wurtzite GaN, Pt(i), charge +4, atom: N with 3 Ga at 1.95 to 2.00 Å and 1 Pt at 2.08 Å, 2.1 Å from the defect | PBEsol ΔSCF on r²SCAN geometries (remark: such values missed their lab check) | N 1s core-level shift relative to the perfect crystal 1.67 eV
amorphous HfO2 with 6.7 OH per nm², N atom (in C12H33HfN4; bonded to 2 C and Hf; one of 3 alike) of reacted Hf(NEtMe)4 (turned into C12H33HfN4 (with H from the slab, on O)), coverage 0.42 per nm² | PBEsol ΔSCF on r²SCAN+rVV10 geometries (remark: not checked against measurements; one small patch, and a learned potential made the glass; other products may be lower) | N 1s CLS (reference: N bound to 2 C and 1 Hf in gas-phase TEMAHf) -1.20 eV
SiO2/Si3N4 stack, N atom (bonded to 3 Si at 1.70 to 1.76 Å; 2.9 Å from the defect's centre; 6.2 Å into the amorphous Si3N4 from the other interface) at an N vacancy (charge 0; spin moment 1 μB; 6.2 Å into the amorphous Si3N4 from the interface) in a stack | r²SCAN ΔSCF on HSE06 geometries (remark: atoms' shifts narrowly missed their lab check; one small model of the interface; the mean of any spin-split line) | ΔE_B(N 1s) relative to the same atom in the defect-free system -0.34 eV
AlN(0001), with three F for every four top Al atoms, N atom (bonded to 2 C and Hf; one of 2 alike) of intact adsorbed Hf(NMe2)4, coverage 1.00 per nm² | PBEsol ΔSCF on r²SCAN+rVV10 geometries (remark: not checked against measurements; the slab has an unscreened polarization field; partly dissociated, with a bond stretched by over 18%; a bond of the surface opens) | N 1s CLS vs. the N site with one Hf and 2 C as bonded neighbours in gas-phase TDMAHf 0.54 eV